A-La2O3, cobalt dopant on a lanthanum site (Co_La), charge +2, spin 3, about Cs symmetry, nucleus: La with 7 O at 2.32 to 2.69 Å, 5.98 Å from the atom with the most spin / PBEsol on HSE06 geometries (remark: hardly checked against measurements for such a metal; a lower, rearranged state exists; not a gapped ground state in this method; the isotropic part lacks core polarization) / ¹³⁹La Fermi contact hyperfine coupling: -3.31 MHz / anisotropic HF constant b of ¹³⁹La (defined by A∥ = a + 2b): 4.33 MHz